Simulation summary

Compound; Space group; System; Theory; Remark; Result
α-cristobalite SiO2(101) with 4.9 single silanols per nm²; -; reaction O-H* + ZrBr4 → O-ZrBr3* + HBr (first ligand exchange), 1.63 nm² cell; transition-state theory on rev-vdW-DF2//r2SCAN+rVV10; r2SCAN+rVV10 missed its lab check on barriers; "decadic logarithm of the unimolecular rate constant (s⁻¹) for reaction of the adsorbed complex at 300 °C 7.7; decadic logarithm of the unimolecular rate constant (s⁻¹) for reaction of the adsorbed complex at 400 °C 8.4"
the gas-phase protolysis RuOF4 + HBr → RuOBrF3 + HF; -; -; ωB97M-V//ωB97X-D3(BJ); -; "Eckart tunneling coefficient of the highest-lying transition state at 100 °C 1.3; Eckart tunneling coefficient of the highest-lying transition state at 200 °C 1.2; Eckart tunneling coefficient of the highest-lying transition state at 300 °C 1.1; Eckart tunneling coefficient of the highest-lying transition state at 400 °C 1.1"
surface step NH* + O* → OH* + N* over Al-terminated NiAl(100); -; -; r2SCAN+rVV10//rev-vdW-DF2; the same calculation in rev-vdW-DF2 missed its lab check; ETS − EIS, with the reactants adsorbed separately as the initial state 1.12 eV
Al3Lu; Pm-3m, cubic; nearest-neighbor O_i–V_Lu pair; RPBE; not checked against measurements; "ΔEf relative to the most stable O site (Al-rich limit set by E_f = 0 for a native defect) 0.00 eV; ΔEf relative to the most stable O site (Lu-rich limit set by E_f = 0 for a native defect) 2.29 eV; formation energy relative to the most stable O site, at the midpoint of the chemical potential range 1.05 eV"